DFT results

## SrRhPdO6 in P312, trigonal
DFT-HSE06 results
net moment: 0.3 μB/atom

## Ni7Cu2 in P-62m
EAM (force field) results
lowest optical phonon at the zone centre (negative if imaginary): 57.43 cm⁻¹

## barium aluminum sulfide (BaAl2S4) in I422, tetragonal
DFT-PBEsol results
volume: 25 Å³/atom

## Cd2MgS3 in I4/mmm, tetragonal
DFT-PBEsol results
calculated band gap: 0.5 eV

## AuI3 in P21/c
HSE06+D3(BJ) results
calculated smallest direct gap: 1.086 eV

## Sc2InAlN4 in Cm
HSEsol results
calculated band gap: 2.4 eV

## TiNbC in P-3m1, trigonal, P-3m1 order with 12% unlike pairs
DFT-PBEsol results
density of states within about 0.4 eV of the Fermi level: 0.747 states/eV per atom

## ZrSn4S4Se6 in P3m1, trigonal
rev-vdW-DF2 results
volume: 25 Å³/atom